DFT results

Q: What does transition-state theory on ωB97M-V//r2SCAN+rVV10 give for the reaction Hf(NMe2)4 → HfC8H24N4(H)* (in which the surface's O-H bond parts, with what it took from the surface in brackets; Hf(NMe2)4 = tetrakis(dimethylamido)hafnium) at a full inhibitor layer of 1-octanethiol (bound by OctSH + OH* → C8H17S* + H2O; 4.2 per nm²) on amorphous HfO₂ with 6.7×10¹⁴ OH/cm² (A = 1.19 nm², P = 10 Pa) (remark: not checked against measurements; from a constrained structure, not a true saddle; one patch of a glass that a learned potential made; the final products' energy is unknown; with estimated vibrations)?
A: The log10 of the net rate per site in s⁻¹, ignoring competing reactions (150 °C) is -40.0, the log10 of the net rate per site in s⁻¹, ignoring competing reactions (250 °C) is -33.4 and the log10 of the net rate per site in s⁻¹, ignoring competing reactions (350 °C) is -28.9.